Calculated properties

Within HSE, RhGa2In in No. 119 is found to have a V/N of 16.5 Å³/atom.
Mn2OsSi in No. 47 (+2.4% (100) biaxial strain) was studied in OFR2 (remark: doubtful), where its electronic density of states near the Fermi level (within about 0.2 eV) equals 0.409 states/eV per atom, its mean Fermi speed equals 3.058 10⁵ m/s, its DOS spin polarization near E_F equals 93.99 %, its largest atomic spin magnetic moment equals 2.952 Bohr magnetons, its strain energy equals 18.07 meV per atom and its average in-plane stress (tensile positive) equals 9.585 GPa.